Computed values

- amorphous-phase InGaZnO4, In atom (bonded to 6 O; 3.78 Å from the defect) at interstitial H (charge -1; as H on metal; nearest metals Ga at 1.6 Å, Ga at 2.1 Å, Zn at 3.3 Å, In at 3.3 Å and Ga at 3.3 Å): r²SCAN (remark: such values missed their lab check, which had only other elements; a learned potential made the glass; usually not the lowest form at this charge) ¹¹⁵In quadrupolar coupling constant C_Q 297 MHz, quadrupolar asymmetry parameter ηQ 0.43